Computed values

hafnium pentatelluride (HfTe₅) (space group #63), Sn_Hf, substituted fraction x = 1/6 by r2SCAN+rVV10 -> unit-cell edge length a 4.022 angstrom, b-axis length 14.95 angstrom, lattice parameter c 13.73 angstrom, mean distance between the dopant and its 8 nearest neighbours 3.204 angstrom, volumetric strain based on volume per atom 2.568 %
InGaAl₆N₈ (space group #156) by r2SCAN -> unit-cell edge length a 3.164 angstrom, lattice parameter c 20.53 angstrom
Ca₂MgS₃ (space group #164), Zn_Mg, substituted fraction x = 1/4 by r2SCAN -> unit-cell edge length a 3.906 angstrom, lattice parameter c 9.560 angstrom, mean distance between the dopant and its 6 nearest neighbours 2.645 angstrom, volumetric strain based on volume per atom -0.625 %
YbCr₂Si₂ (space group #139) by PBEsol (remark: doubtful) -> unit-cell edge length a 3.715 angstrom
lithium manganese(III) oxide (LiMnO₂) (space group #70), Zn_Li, substituted fraction x = 1/8 by HSE06 -> unit-cell edge length a 8.064 angstrom, b-axis length 8.081 angstrom, lattice parameter c 9.219 angstrom, mean distance between the dopant and its 6 nearest neighbours 2.133 angstrom, volumetric strain based on volume per atom 1.987 %
Cu₂PS₄ (space group #121) by r2SCAN -> unit-cell edge length a 5.488 angstrom, lattice parameter c 9.022 angstrom
RhAu₂Zn₃ (space group #123) by r2SCAN -> unit-cell edge length a 2.999 angstrom, lattice parameter c 9.901 angstrom, mass per unit volume 12.92 g/cc, nearest-neighbor distance averaged over all atoms 2.659 angstrom, mean interatomic distance between gold and its 14 nearest neighbouring atoms 2.906 angstrom
magnesium aluminate (MgAl₂O₄) (space group #141), Cr_Al, substituted fraction x = 1/8 by r2SCAN -> unit-cell edge length a 5.738 angstrom, lattice parameter c 8.110 angstrom, mean distance between the dopant and its 6 nearest neighbours 1.991 angstrom, volumetric strain based on volume per atom 1.299 %